| formula | system | method | remark | result |
|---|---|---|---|---|
| amorphous In-Ga-Zn oxide (In:Ga:Zn = 4:2:3) | O atom (bonded to 1 Ga and 2 Zn; 2.69 Å from the defect) at an O vacancy holding one H (charge +1; as H on metal; the missing O was bonded to 2 In and 1 Zn; nearest metals In at 2.0 Å, Zn at 2.1 Å, In at 2.1 Å, Ga at 3.5 Å and In at 3.5 Å) | HSE06 on r2SCAN geometries | such values missed their lab check; a learned potential made the glass; the sign means little, as η is near 1 | electric quadrupole coupling constant C_Q of the O-17 nucleus 3.49 MHz |
| Ti(NEtMe)4 adsorbed on bare Cu(111) | coverage 0.67 per nm², intact | rev-vdW-DF2 | the same calculation in r2SCAN+rVV10 missed its lab check | E_ads (negative for stable adsorption) -1.10 eV |
| indium gallium oxide (amorphous, 1 In per 2 Ga) | Ga atom (bonded to 5 O; to 6 O without the defect; 2.24 Å from the defect) at an O vacancy holding one H (charge +1; as H on metal; the missing O was bonded to 4 Ga; nearest metals Ga at 1.8 Å, Ga at 2.0 Å, Ga at 2.2 Å, Ga at 2.2 Å and Ga at 3.3 Å) | r2SCAN meta-GGA | not checked against measurements; a learned potential made the glass; without the cell's charged background, about 0.2 eV higher per unit of positive charge; with the core hole its sign may differ | initial-state Ga 1s core-level binding energy shift relative to the Ga average in the defect-free film 0.29 eV; initial-state chemical shift of the Ga 1s XPS binding energy from the same atom's defect-free value 0.41 eV |
| amorphous InGaZnO4 | Zn atom (bonded to 4 O; to 5 O without the defect; 2.45 Å from the defect) at an O vacancy (charge +2; the missing O was bonded to 3 In and 1 Zn; nearest metals In at 2.2 Å, In at 2.4 Å, Zn at 2.5 Å, In at 2.5 Å and Zn at 3.1 Å) | LAK on r2SCAN geometries | such values missed their lab check; a learned potential made the glass | ⁶⁷Zn NMR quadrupolar coupling parameter C_Q 21.9 MHz |